Simulation summary

HSEsol+SOC predicts that CoPtB2 (C2/m, no. 12) has a volume of 8.9 Å³/atom. hybrid DFT (HSE06) gives the (10-10) Ca3PdIn3Sn2 surface (P-62m, no. 189) (film thickness 19.6 Å) (remark: doubtful: it includes the strain energy of another functional's geometry) a surface energy of 0.79 J/m2. GW (G0W0@r2SCAN) gives a Hf_Zr center in half-Heusler ZrPdGe (F-43m, no. 216) (on 1 of 8 sublattice sites) a calculated widest gap near the Fermi level of 1.008 eV and a calculated gap between filled and empty levels of 1.008 eV. DFT-PBEsol gives PtAu3In2 (C2/m) a density of states within about 0.4 eV of the Fermi level of 0.338 states/eV per atom. GW (G0W0@r2SCAN) predicts that an ultrathin sheet of PtS2Cl2 (C2/m, no. 12) (4-layer) has a calculated smallest direct gap of 1.821 eV. DFT (r2SCAN) gives YMn2B2 (I4/mmm, no. 139) a density of states within about 0.2 eV of the Fermi level of 0.534 states/eV per atom, a spin polarisation near the Fermi level of 11.13 % and a largest spin moment on one atom of 1.999 μB. DFT (r2SCAN) gives a Re_Si center (site 1 of 2) in SiO2 (silica) (C2/c, no. 15) (on 1 of 18 sublattice sites) a substitution energy of 7.77 eV. HSE12+SOC gives a Mn_Ir center in Ti3IrO (Cmcm, no. 63) (on 1 of 6 sublattice sites) a density of states within about 0.4 eV of the Fermi level of 0.337 states/eV per atom. HISS gives CeAgCd2 (Fm-3m, no. 225) a calculated band gap of 0.00 eV. DFT (r2SCAN) gives Ti substituting for Nb (site 2 of 2) in Zr3Nb2MoN6 (P3m1) (1 in 8) a density of states within about 0.4 eV of the Fermi level of 0.395 states/eV per atom. DFT-PBEsol predicts that a neutral V_Au center (site 3 of 5) in Ca4Au5Si3 (Cm, no. 8) (calculated in a cell of 36 atoms) (remark: doubtful: the average over energy may be far from the value at the Fermi level itself, and can even change the other way) has a density of states within about 0.4 eV of the Fermi level of 0.354 states/eV per atom. PET-OMat-S (machine-learned potential) predicts that In4AsSb3 (C2/m, no. 12) has a formation energy of 0.02 eV/atom. DFT (r2SCAN) gives Ta4NbTe4 (I4/m) (remark: doubtful: it relaxed to a cell whose proportions differ from the given one's by over 8%) a transverse speed of sound in a polycrystal of 1.750 km/s and an elastic Debye temperature of 202.1 K. DFT (r2SCAN) gives a neutral V_Rh center (4-fold site) in Mg4Rh7As6 (Im-3m, no. 229) (34-atom cell, chemical potentials of the pure elements) a formation energy of 1.38 eV. hybrid DFT (HSE06) predicts that a (100) slab of Pd8Au3 (around 8 Å thick, {510} surface in the parent cubic setting) has a calculated band gap of 0.00 eV. hybrid DFT (HSE06) gives a neutral Pd_Cu center in PdCuAsO (P4/nmm, no. 129) (calculated in a cell of 32 atoms) a density of states within about 0.4 eV of the Fermi level of 0.323 states/eV per atom. rSCAN predicts that an ultrathin sheet of CrSiTe3 (chromium silicon telluride) (R-3, no. 148) (2-layer) has an electron affinity of 4.60 eV. DFT (r2SCAN) predicts that Ag3InTiSe4 (P-43m, no. 215) has a hole mass (harmonic mean over directions) of 0.629 m_e. BEEF-vdW predicts that a (110) slab of MgAg2Cu (~11 Å thick) has a density of states within about 0.2 eV of the Fermi level of 0.324 states/eV per atom. DD-r2SCANH predicts that RbLi2YCl6 (R-3) has a calculated widest gap near the Fermi level of 9.158 eV and a calculated gap between filled and empty levels of 9.158 eV. r2SCAN+rVV10 predicts that a neutral Cu_Ir center in Ir4Cu3O12 (Im-3, no. 204) (38-atom cell, chemical potentials of the pure elements) has a formation energy of 0.67 eV. hybrid DFT (HSE06) gives In2GaAs2Sb (I-4m2, no. 119) (remark: doubtful: the gap is so narrow that the bands may be inverted) an electron effective mass of 0.02 m_e. DFT (LDA) gives a neutral Si vacancy (9-fold site) in Co6ZrSi4 (P-6m2) (33-atom cell) a density of states within about 0.4 eV of the Fermi level of 0.895 states/eV per atom. DFT-PBEsol gives LaLuCu2O6 (R32, no. 155) a volume of 10.9 Å³/atom.